DFT-r2SCAN gives a neutral Si vacancy (next to 4 Mo, 6 Si and 2 W) in W2TiMoSi4 [Pmm2] (32-atom cell) a mean outward shift of the defect site's first shell of neighbours of -0.048 Å and a largest shift of a host atom of 0.227 Å. optB88-vdW predicts that a (101) film of TaRu3Ge2 (about 11 Å thick (on the ordered crystal's own axes), with Ni for the outermost Ru) has a work function of 5.04 eV. DFT-PBEsol gives LaAg$_{4}$Si$_{2}$ [No. 10] a density of states within about 0.4 eV of the Fermi level of 0.334 states/eV per atom. DFT-r2SCAN gives Mg2Ga2Al3 [C2/m] a shortest distance between two atoms of 2.505 Å. DFT-PBEsol predicts that a neutral Br-on-Os antisite in potassium hexabromoosmate [No. 225] (supercell of 36 atoms) has a density of states within about 0.4 eV of the Fermi level of 0.521 states/eV per atom, a spin polarisation near the Fermi level of -52.81 %, a net spin moment of the cell of 5.08 μB and a largest spin moment on one atom of 1.400 μB. optB88-vdW predicts that a neutral vacant Zr site (next to 6 N) in Zr$_{7}$C$_{2}$N$_{5}$ [No. 2] (28-atom supercell, referenced to the pure elements) (remark: doubtful: it includes the strain energy of another functional's geometry) has a defect formation energy of 3.44 eV. DFT-HSE06 predicts that ordered Sc$_{3}$Hf$_{0.5}$Zr$_{0.5}$O [No. 8] has a calculated band gap of 0.00 eV. DFT-HSE06 predicts that LaYNi2O5 [Pm] has a calculated band gap of 3.35 eV. r2SCAN+SOC predicts that Ni on the Ga site in B2 CoGa (site fraction 1/16) has a density of states within about 0.4 eV of the Fermi level of 0.583 states/eV per atom. DFT-HSE06 gives CaPb3Ag4Bi4 [Cm] (remark: doubtful: it includes the strain energy of another functional's geometry) an energy of formation of -0.12 eV/atom. DFT-PBEsol gives Zn on the Hg site (9-fold site) in CsHg [No. 2] (site fraction 1/16) a substitution energy of 0.79 eV. SOGGA predicts that YTa2Ge2 [I4/mmm] has a calculated band gap of 0.00 eV. DFT-HSE06 predicts that the (010) surface plane of SrAg$_{2}$InGa [No. 44] (6.7 Å thick layer) (remark: doubtful: it includes the strain energy of another functional's geometry) has a surface energy of 0.76 J/m2. mBEEF predicts that SnGe$_{8}$C [No. 8] (remark: doubtful: it includes the strain energy of another functional's geometry) has an energy of formation of 0.26 eV/atom. vdW-DF-cx predicts that Sn substituting for Sb in BaMg2SbBi [P3m1] (1 in 9) (remark: doubtful: it includes the strain energy of another functional's geometry) has a substitution energy of 1.39 eV. HSE12+SOC predicts that TaZn$_{2}$Al$_{5}$ [No. 12] has a density of states within about 0.4 eV of the Fermi level of 0.286 states/eV per atom. HSE03 gives the (100) surface plane of Li$_{2}$BaAs$_{2}$ [No. 139] (11.2 Å thick layer) a calculated band gap of 0.63 eV. DFT-HSE06 gives Cs$_{4}$TlCl$_{5}$ [No. 79] an energy of formation of -1.89 eV/atom. DFT-PBEsol predicts that Co on the Ir site in D019 WIr$_{3}$ [No. 194] (site fraction 1/18) has a substitution energy of 0.38 eV. DFT-r2SCAN gives ordered Sn$_{0.5}$GeSi$_{1.5}$N$_{4}$ [No. 6] a lattice constant a of 7.866 Å, a lattice constant b of 3.040 Å and a lattice constant c of 7.986 Å. DFT-r2SCAN predicts that a neutral Pd vacancy (site 2 of 4) in Ta2CrPd9 [P4/mmm] (24-atom cell) has a density of states within about 0.4 eV of the Fermi level of 0.480 states/eV per atom, a spin polarisation near the Fermi level of 32.49 %, a net spin moment of the cell of 8.543 μB and a largest spin moment on one atom of 3.833 μB. HSE03 predicts that the (110) surface plane of NiAu$_{3}$ [No. 123] (8.2 Å thick layer) has a calculated band gap of 0.00 eV. DFT-HSE06 gives a neutral Ca-on-Ba antisite (site 1 of 3) in ordered Ba$_{0.75}$Ca$_{0.25}$ [No. 12] (32-atom cell, Ba-rich growth conditions) (remark: doubtful: it includes the strain energy of another functional's geometry) a defect formation energy of -0.43 eV. DFT-r2SCAN gives a (10$\bar{1}$0)-cut slab of Cs$_{2}$CaCdI$_{6}$ (ca. 7 Å thick) an ionization energy of 5.64 eV.